## cubic In2Ge2O7, point defect Ru_Ge, 1 out of 8
DFT (PBEsol) results
net spin moment of the cell: 2 μB

## monoclinic Li2ZnGeS4 [#7], point defect Sb_Ge, 1 out of 4
DFT (LDA) results
net spin moment of the cell: 1 μB
largest spin moment on one atom: 0.123 μB

## trigonal BaOsTeO6 [#149], neutral point defect Ne_i, 27-atom host supercell
DFT (r2SCAN) results
net spin moment of the cell: 5.998 μB
largest spin moment on one atom: 1.561 μB

## monoclinic Ba2Mn2As2O [#12], neutral point defect Va_As, 28-atom host supercell
r2SCAN+rVV10 results
remark: doubtful: the moment doesn't fit the electron count, so bands are partly filled on this k-mesh
net spin moment of the cell: 0.523 μB
largest spin moment on one atom: 3.924 μB

## rhombohedral K2TlGaF6 [#148], point defect O_F, 1 out of 18
r2SCAN+D3(BJ) results
net spin moment of the cell: 1 μB
largest spin moment on one atom: 0.545 μB

## alpha-NiMoO4, point defect Si_Ni (site 2 of 2), 1 out of 4
DFT (r2SCAN) results
remark: doubtful
net spin moment of the cell: 4 μB
largest spin moment on one atom: 1.616 μB

## tetragonal HfO2 [#137], point defect Fe_Hf, 6.25% Fe-doped
r2SCAN+rVV10 results
net spin moment of the cell: 4 μB
largest spin moment on one atom: 3.240 μB

## orthorhombic Si11C [#25], neutral point defect Va_Si (site 7 of 7), 48-atom host supercell
DFT (LDA) results
remark: doubtful
net spin moment of the cell: 0.201 μB
largest spin moment on one atom: 0.024 μB

## Sn2BiTaO6 [R3], Ga substituting for Sn (site 2 of 2), 1 in 8
DFT (PBEsol) results
net spin moment of the cell: 1 μB
largest spin moment on one atom: 0.710 μB

## wolframite-type MgMoO4 [P2/c], Pd substituting for Mg, 1 in 4
BLYP results
net spin moment of the cell: 1.999 μB
largest spin moment on one atom: 1.157 μB

## tetragonal SrCuF4 [#140], neutral point defect Va_F, 24-atom host supercell
DFT (PBEsol) results
net spin moment of the cell: 3 μB
largest spin moment on one atom: 0.657 μB

## rhombohedral Mg2SeTe [#160], point defect Bi_Se, 1 out of 16
optPBE-vdW results
net spin moment of the cell: 1.002 μB
largest spin moment on one atom: 0.299 μB

## monoclinic LaCuSe2 [#14], point defect P_Se (3-fold site), 1 out of 16
DFT (r2SCAN) results
remark: doubtful
net spin moment of the cell: 0.407 μB
largest spin moment on one atom: 0.072 μB

## A-type Y2O3 [#164], point defect P_O (6-fold site), 1 out of 18
AM05 results
net spin moment of the cell: 1 μB

## trigonal InGa4Al3Se8 [#156], point defect Si_Al (site 1 of 3), 1 out of 12
r2SCAN+D3(BJ) results
remark: doubtful: the moment doesn't fit the electron count, so bands are partly filled on this k-mesh
net spin moment of the cell: 0.778 μB
largest spin moment on one atom: 0.144 μB

## monoclinic NaAsS2 [#9], neutral point defect Va_Na, 32-atom host supercell
DFT (PBEsol) results
remark: doubtful: the moment doesn't fit the electron count, so bands are partly filled on this k-mesh
net spin moment of the cell: 0.819 μB
largest spin moment on one atom: 0.083 μB

## wurtzite InAs [#186], point defect Ta_In, 6.25% Ta-doped
DFT (PBEsol) results
net spin moment of the cell: 1.926 μB
largest spin moment on one atom: 0.828 μB

## CuAu-ordered CuInS2, point defect Pt_In, 1 out of 8
PBEsol+U results
remark: doubtful
net spin moment of the cell: 0.480 μB
largest spin moment on one atom: 0.170 μB

## chalcopyrite MgSiAs2 [I-42d], Cl substituting for As, 3.12% Cl
DFT (PBEsol) results
remark: doubtful: the cell's symmetry or starting geometry may have kept it from a lower structure
net spin moment of the cell: 1.996 μB
largest spin moment on one atom: 0.257 μB

## tetragonal CsLiHgTe2 [#119], point defect Sb_Hg, 1 out of 5
DFT (PBEsol) results
net spin moment of the cell: 0.925 μB
largest spin moment on one atom: 0.184 μB

## tetragonal Cs2PtH4 [#136], neutral point defect Va_Cs, 28-atom host supercell
DD-r2SCANH results
net spin moment of the cell: 1 μB
largest spin moment on one atom: 0.228 μB

## cubic RbCaH3 [#221], point defect Ag_Ca, 1 out of 8
BLYP results
net spin moment of the cell: 0.999 μB
largest spin moment on one atom: 0.231 μB

## Ba3Hf2O7 [I4/mmm], Sc substituting for Hf, 1 in 4
DFT (r2SCAN) results
remark: doubtful
net spin moment of the cell: 1 μB

## triclinic SrBiBS4 [#2], neutral point defect S_Bi, 28-atom host supercell
r2SCAN+rVV10 results
net spin moment of the cell: 1 μB
largest spin moment on one atom: 0.243 μB